[PBEsol ΔSCF on r2SCAN+rVV10 geometries] bare Cu(111) slab, surface Cu atom (bonded to 9 Cu, and to C of the adsorbate; level with the adsorbate-free surface's top heavy atom; one of 3 alike) beside reacted (3-dimethylaminopropyl)dimethylindium (split into C6H15InN (on Cu) and CH3 (on Cu)), coverage 1.14 per nm² (remark: its lab check passed, but had no case like this; other products may be lower): core-level Cu 2p3/2 binding energy (from the Fermi level, calibrated to one measured line) = 932.66 eV, core-level Cu 2p3/2 binding-energy shift (relative to the substrate's own line) = -0.15 eV